First-principles data

Crystal; Symmetry; Theory; Energy relative to the Pbam structure [meV/atom]
inverse spinel Cd2SnO4; Imma; r2SCAN; 27.77